DFT-r2SCAN run on B2 TiRu (space group Pm-3m), -0.5% uniaxial strain along [111] finished: lattice constant a = 3.068 Å, density = 8.565 g/cm³, mean NN distance = 2.645 Å, minimum first-shell distance around Ru = 2.645 Å, longest center-to-vertex distance in the Ru coordination polyhedron = 2.661 Å, average strain perpendicular to the loading direction = 0.166 %; vs experiment: unstrained TiRu (B2, Pm-3m): a = 3.067 Å
DFT (LDA) run on Pb3S2Br2 (space group C2/m, monoclinic) (remark: doubtful: it includes the strain energy of another functional's geometry) finished: heat of formation = -0.81 eV atom⁻¹
r²SCAN+D3(BJ) run on C4H11NO2S (space group Pmn21, orthorhombic), +3.38% shear strain between [100] and [001] finished: calculated band gap = 6.70 eV
DFT-r2SCAN run on V2MoGe2Si4 (space group C2, monoclinic), at 6 GPa finished: volume per atom = 13.0 Å3/atom